Simulation summary

Task: estimate the r2SCAN meta-GGA result for Mg2O4Si (space group P-3m1, trigonal).
Answer: lattice thermal conductivity along a at 300 K by the Boltzmann equation in r2SCAN 6.38 W/(m K), lattice thermal conductivity along b at 300 K by the Boltzmann equation in r2SCAN 6.38 W/(m K), lattice thermal conductivity along c at 300 K by the Boltzmann equation in r2SCAN 14.95 W/(m K), free path beyond which half of the heat is carried at 300 K by the Boltzmann equation in r2SCAN 17.5 nm, mean lattice thermal conductivity with one isotope of each element at 300 K by the Boltzmann equation in r2SCAN 9.44 W/(m K) and share of the heat-carrying phonons' scattering that is by four-phonon collisions at 300 K by the Boltzmann equation in r2SCAN 6.8 %
In experiments on Mg2O4Si (forsterite, Pnma), the thermal conductivity is 3.336 W/(m K) (ceramic) and the thermal conductivity is 3.3 W/(m K) (ceramic).

Q: What does r2SCAN's bands fitted to HSE06's (with spin-orbit coupling) give for Sr10Au5Bi2Sb3 (space group I4/mmm) (temperature: 600, bands: hse06, carriers: electrons, doping: 19)?
A: The band gap of the bands used, in HSE06 with spin-orbit coupling is 0.50 eV.